| formula | space group | case | experiment | theory | remark | result |
|---|---|---|---|---|---|---|
| Br2 Ge1 N2 Sn3 | - | sheet | - | DFT-PBE | doubtful | electron affinity (EA) 4.65 eV |
| monoclinic Al6 As5 P1 | No. 8 | - | - | DFT-PBE | - | hole eff. mass (directional harmonic avg.) 0.248 m_e; modulus of rigidity (Hill average) 41.00 GPa; E_VRH 102.8 GPa; maximum phonon frequency at Γ (simulation cell) 395.8 cm⁻¹; polycrystalline Poisson's ratio ν (Hill average) 0.254; Vickers hardness H_V from an empirical formula 6.191 GPa |
| tetragonal Br1 Cl5 Cs2 Pb2 | No. 139 | - | - | PET-OMAD-S+D3(BJ) (machine-learned potential) | - | volume per atom 35.0 Å3/atom |
| zinc-blende CuBr | - | - | C11 43.5 GPa, C12 34.9 GPa, C44 14.7 GPa | PET-MAD-S 1.6 (machine-learned potential) | - | modulus of rigidity (Hill average) 11.07 GPa; E_VRH 31.04 GPa; elastic modulus C11 60.23 GPa; elastic modulus C12 48.89 GPa; elastic modulus C44 17.29 GPa; polycrystalline Poisson's ratio ν (Hill average) 0.402 |